MACE-MPA-0 (machine-learned potential) predicts that BaSrTi2O6 (Pm) (+2.4% biaxial strain in the (100) plane, other dimensions held) has an energy relative to the unstrained cell of 12.29 meV/atom and a mean in-plane stress, positive in tension of 5.794 GPa.
PET-OMat-S (machine-learned potential) gives Ga<sub>4</sub>PAs<sub>3</sub> (Amm2) ((001)-plane biaxial strain: -1.5%) an energy relative to the unstrained cell of 3.553 meV/atom and a mean in-plane stress, positive in tension of -1.673 GPa.
SevenNet-l3i5 (machine-learned potential) gives Ga2AlAs3 (Imm2) (+2% biaxial strain in the (001) plane) an energy relative to the unstrained cell of 5.000 meV/atom and a mean in-plane stress, positive in tension of 1.682 GPa.
PBE+D3(BJ) predicts that NbW<sub>3</sub>S<sub>7</sub>Se (Pm) (-0.75% [010] uniaxial strain) has an energy relative to the unstrained cell of 0.709 meV/atom and a uniaxial stress, positive in tension of -1.663 GPa.
PBE+D4 gives Bi2Sb2Se3Te3 (Cm) (+2.25% shear strain between [001] and [010]) an energy relative to the unstrained cell of 1.403 meV/atom and a shear stress of 0.652 GPa.
GFN1-xTB (tight binding) gives NbW<sub>6</sub> (Fmmm) (-3% [100] uniaxial strain) an energy relative to the unstrained cell of 12.14 meV/atom and a uniaxial stress, positive in tension of -7.989 GPa.
GFN1-xTB (tight binding) predicts that TaW6 (Fmmm) (+2% biaxial strain in the (010) plane) has an energy relative to the unstrained cell of 23.25 meV/atom and a mean in-plane stress, positive in tension of 10.07 GPa.
r2SCAN+D3(BJ) gives WNb<sub>3</sub>Se<sub>7</sub>Te (P3m1) ((0001)-plane biaxial strain: +1.5%) an energy relative to the unstrained cell of 5.593 meV/atom and a mean in-plane stress, positive in tension of 2.805 GPa.
EAM (force field) predicts that Ti2Co3Al3 (P-4m2) (+1.5% biaxial strain in the (001) plane, other dimensions held) has an energy relative to the unstrained cell of 5.695 meV/atom and a mean in-plane stress, positive in tension of 3.949 GPa.
PBEsol predicts that InGa<sub>2</sub>As<sub>3</sub> (I-4m2) ((001)-plane biaxial strain: +2.4%) has an energy relative to the unstrained cell of 7.982 meV/atom and a mean in-plane stress, positive in tension of 2.129 GPa.
LDA gives NbW<sub>2</sub>MoSi<sub>8</sub> (P2/m) (+1% biaxial strain parallel to (010), zero out-of-plane strain) (remark: doubtful) an energy relative to the unstrained cell of 4.305 meV/atom.
r2SCAN gives zinc-blende CdTe (F-43m) (-0.8% [001] uniaxial strain) an energy relative to the unstrained cell of 0.163 meV/atom and a uniaxial stress, positive in tension of -0.184 GPa.
PBE predicts that MgZnO<sub>2</sub> (P3m1) ((0001)-plane biaxial strain: -1.5%) has an energy relative to the unstrained cell of 3.487 meV/atom and a mean in-plane stress, positive in tension of -2.907 GPa.
PBE gives YGaN<sub>2</sub> (P3m1) ((0001)-plane biaxial strain: +2.4%) (remark: doubtful: it includes the strain energy of another functional's geometry) an energy relative to the unstrained cell of 0.879 meV/atom.
GFN1-xTB (tight binding) gives Ga<sub>3</sub>AlO<sub>6</sub> (R3) ((0001)-plane biaxial strain: -1.5%) an energy relative to the unstrained cell of 4.497 meV/atom and a mean in-plane stress, positive in tension of -4.763 GPa.
SevenNet-l3i5 (machine-learned potential) gives TiV<sub>2</sub>NbO<sub>8</sub> (Pmmm) (+0.8% [100] uniaxial strain) an energy relative to the unstrained cell of 0.537 meV/atom and a uniaxial stress, positive in tension of 1.933 GPa.
SevenNet-l3i5 (machine-learned potential) predicts that cubic SrTiO<sub>3</sub> (+1% [111] uniaxial strain) has an energy relative to the unstrained cell of 0.932 meV/atom and a uniaxial stress, positive in tension of 2.432 GPa.
GFN1-xTB (tight binding) predicts that Ga3AlN4 (Pm) (-0.75% biaxial strain in the (001) plane) has an energy relative to the unstrained cell of 0.894 meV/atom and a mean in-plane stress, positive in tension of -1.524 GPa.
PET-OMat-S (machine-learned potential) gives IrCo2 (P3m1) (-3% biaxial strain in the (0001) plane, other dimensions held) an energy relative to the unstrained cell of 36.04 meV/atom and a mean in-plane stress, positive in tension of -17.17 GPa.
PET-OMat-S+D3(BJ) (machine-learned potential) predicts that Cd<sub>2</sub>SSe (P3m1) ((0001)-plane biaxial strain: -0.5%) has an energy relative to the unstrained cell of 0.352 meV/atom and a mean in-plane stress, positive in tension of -0.430 GPa.
SevenNet-0 (machine-learned potential) gives Pt3NiGe2Si2 (Pm) (+1.2% uniaxial strain along [010]) an energy relative to the unstrained cell of 0.202 meV/atom and a uniaxial stress, positive in tension of 0.355 GPa.
PBEsol gives KCs<sub>3</sub>BrICl<sub>2</sub> (P4/mmm) ([001], [100] shear strain component = +4.5%) an energy relative to the unstrained cell of 0.957 meV/atom and a shear stress of 0.153 GPa.
r2SCAN gives Mg<sub>2</sub>Zn<sub>3</sub>O<sub>5</sub> (Cm) ((001)-plane biaxial strain: +1.2%) an energy relative to the unstrained cell of 1.529 meV/atom and a mean in-plane stress, positive in tension of 1.745 GPa.
PBE predicts that GeSiO<sub>4</sub> (I-4) (+1.5% biaxial strain parallel to (110), zero out-of-plane strain) has an energy relative to the unstrained cell of 1.443 meV/atom and a mean in-plane stress, positive in tension of 1.190 GPa.
SevenNet-0 (machine-learned potential) predicts that Fe3PtPdNi (Amm2) (+1.6% uniaxial strain along [100], other dimensions held) has an energy relative to the unstrained cell of 2.148 meV/atom and a uniaxial stress, positive in tension of 3.316 GPa.
Stillinger-Weber (force field) predicts that Cd<sub>3</sub>Zn<sub>5</sub>S<sub>5</sub>Se<sub>3</sub> (Cm) (+1.6% [010] uniaxial strain) has an energy relative to the unstrained cell of 1.670 meV/atom and a uniaxial stress, positive in tension of 1.490 GPa.
PET-OMat-S (machine-learned potential) predicts that NiCu<sub>7</sub> (Fm-3m) ((001)-plane biaxial strain: -1%) has an energy relative to the unstrained cell of 1.125 meV/atom and a mean in-plane stress, positive in tension of -1.578 GPa.
PET-OMat-S (machine-learned potential) gives ZnInGaTe<sub>4</sub> (C2) ((001)-plane biaxial strain: +1.5%) an energy relative to the unstrained cell of 2.901 meV/atom and a mean in-plane stress, positive in tension of 0.892 GPa.
SevenNet-l3i5 (machine-learned potential) gives AuCuSn<sub>8</sub> (C222) (-3.6% biaxial strain parallel to (100), zero out-of-plane strain) an energy relative to the unstrained cell of 24.67 meV/atom and a mean in-plane stress, positive in tension of -4.758 GPa.
MACE-MPA-0 (machine-learned potential) gives Co<sub>2</sub>Pt<sub>5</sub>NiSi<sub>8</sub> (Cm) (+2% [100] uniaxial strain) an energy relative to the unstrained cell of 2.709 meV/atom and a uniaxial stress, positive in tension of 3.132 GPa.
MEAM (force field) gives 2H-AlN (-1.5% biaxial strain parallel to (0001), zero out-of-plane strain) an energy relative to the unstrained cell of 8.137 meV/atom and a mean in-plane stress, positive in tension of -8.636 GPa.
MACE-MPA-0 (machine-learned potential) gives MgCd<sub>2</sub>Te<sub>3</sub> (P3m1) (+1.2% [11-20] uniaxial strain) an energy relative to the unstrained cell of 0.524 meV/atom and a uniaxial stress, positive in tension of 0.386 GPa.